When BaSrPdAg3Ga4 (I212121) is calculated with MS0 (remark: doubtful: it includes the strain energy of another functional's geometry), the mixing enthalpy with respect to P-4m2 Ba2PdAg3Ga4 and P-4m2 Sr2PdAg3Ga4 is -0.929 meV/atom.